1. Si vacancy with added 2 H near the interface of SiO2 on the polar faces of 4H-SiC, 3.2 Å into the 4H-SiC from its (0001) silicon-face interface with SiO$_2$ (interface 1): DFT (r2SCAN) (remark: one site in one model; a broken-symmetry spin state; the same calculation in HSE06 missed its lab check) 0/-1 CTL referenced to the 4H-SiC VBM 1.01 eV